optB88-vdW//rev-vdW-DF2 run on CCHCHCC* → CHCHC* + C2* on D0₂₃ ZrAl3(110) (Al-terminated) (remark: the same calculation in rev-vdW-DF2 missed its lab check) finished: Ea from the adsorbed reactant = 1.50 eV
r2SCAN+rVV10//rev-vdW-DF2 run on the reaction Al(CH3CH(CH2)CH3)(acac)* → Al(CH3CH(CH2)CH3)* + acac* on Al/Ru-terminated RuAl(110), acac: acetylacetonate (remark: this method puts whole depositions too far uphill; the slab's lower magnetic state isn't used) finished: energy change of the surface reaction, each species adsorbed on its own = 0.68 eV
PBEsol on HSE06 geometries run on InGaZnO4 [No. 10], rhodium replacing gallium (Rh_Ga), Ga and Zn ordered in rows, charge -1, spin 1/2, about Cs symmetry, nucleus: Zn with 4 O at 1.95 to 1.99 Å, 3.14 Å from the atom with the most spin, mean of 2 alike (remark: the isotropic part lacks core polarization) finished: isotropic hyperfine coupling constant of ⁶⁷Zn = -3.30 MHz, axial component (A∥ − A_iso)/2 of the ⁶⁷Zn hyperfine tensor = -1.04 MHz
HSE run on m-ZrO2, germanium–vacancy defect pair (Ge_Zr–V_O), charge -1, spin 1/2, on the O site with 3 Zr at a mean 2.09 Å, about C1 symmetry, nucleus: Ge with 2 O at 1.88 to 1.93 Å, part of the defect and with the most spin finished: e²qQ/h of ⁷³Ge = -46.3 MHz, nuclear quadrupole coupling asymmetry η = 0.46, spin-up minus spin-down electron count in the atom's Voronoi cell = 0.444 electrons, s-orbital spin population in the atom's PAW sphere = 0.078 electrons, integrated p spin density inside the atomic PAW sphere = 0.206 electrons, atomic d spin population ρd (PAW sphere) = 0.002 electrons
r2SCAN molecular dynamics run on HfO2, recoiling Hf atom, monoclinic baddeleyite structure, axes a < b < c, β = 99°, bonded to 7 O, 192-atom cell at 0 K, kicked along [-0.66 0.46 -1], 10° from pointing at a bonded neighbour, on a line that passes 0.4 Å from the O atom 2.2 Å ahead, one trajectory after a recoil of 61.6 eV finished: potential energy relative to the perfect crystal at 93.93 fs = 37.55 eV, potential energy relative to the perfect crystal at 138.92 fs = 44.06 eV, potential energy relative to the perfect crystal at 207.36 fs = 35.67 eV, potential energy relative to the perfect crystal at 309.34 fs = 34.47 eV, potential energy relative to the perfect crystal at 463.69 fs = 28.44 eV, potential energy relative to the perfect crystal at 694.69 fs = 22.81 eV
r2SCAN+rVV10 run on bare Ru(0001), band of the rock of CH3 bonded to two Ru (the lower in wavenumber of 2 such; one mode per cell) at the reacting site after the step AlMe3 → AlMe2* + Me*, 1.0 nm² cell (remark: not checked against measurements; the product may have lower forms) finished: per-cell infrared absorption intensity for light polarized normal to the surface = 0.6 km/mol
HISS run on near-interfacial V_O defect with one Cl atom added, a-HfO2 on a-SiO2, 1.2 Å into the amorphous HfO2 from interface 1 (remark: one site in one model; shallow levels aren't counted; includes a wider rearrangement of the stack) finished: stable charge state at the VBM of amorphous HfO2 = 1 e, equilibrium charge state at EF = EC in a-HfO2 = -1 e
r2SCAN ΔSCF on r2SCAN+rVV10 geometries run on hydroxylated wurtzite ZnO(0001) surface with 5.6 OH per nm² in bridge sites, O atom (bonded to C, and to Zn of the surface; O-C 1.17 Å, O-surface Zn 2.27 Å) of intact adsorbed Mo(CO)6, coverage 0.92 per nm² (remark: not checked against measurements; the slab has an unscreened polarization field; a bond of the surface opens) finished: shift in O 1s binding energy from O bonded to C in gaseous hexacarbonylmolybdenum = -3.65 eV, initial-state part of the O 1s shift (relative to O bonded to C in gaseous hexacarbonylmolybdenum) = -2.20 eV, final-state (screening) part of the O 1s shift (relative to O bonded to C in gaseous hexacarbonylmolybdenum) = -1.45 eV